## polar o-phase (Pca21) ZrO<sub>2</sub> (001) film with 6 layers of metal ions and vacuum on both sides, polar axis c, each side gains 2 NH<sub>3</sub> for every 27 Å² cell, face names follow the film's polarization when cut
r²SCAN on r²SCAN+rVV10 geometries results
remark: not checked against measurements; the film left that phase as it relaxed, and what it became depends on the search; sensitive to the arrangement of H
vacuum level at the polarization's positive face minus that at its negative face: -1.21 eV

## a free-standing (001) film of 6 cation layers cut from polar orthorhombic (Pca21) HfO2, polar axis c, at +3% biaxial strain, with 1 × (OH⁻ added on the positive face and H⁺ added on the negative face) per 28 Å² cell
r²SCAN+rVV10 results
remark: not checked against measurements; sensitive to the arrangement of H
vacuum level at the polarization's positive face minus that at its negative face: 0.53 eV